Simulation summary

1. isolated neutral Se–Xe diatomic system, lowest electronic state found: scalar-relativistic r2SCAN energy of the HOMO with the atoms 2.2 Å apart -5.30 eV, energy of the HOMO with the atoms 2.4 Å apart -5.37 eV, energy of the HOMO with the atoms 2.6 Å apart -5.45 eV, energy of the HOMO with the atoms 2.8 Å apart -5.58 eV, energy of the HOMO with the atoms 3 Å apart -5.66 eV, energy of the HOMO with the atoms 3.25 Å apart -5.76 eV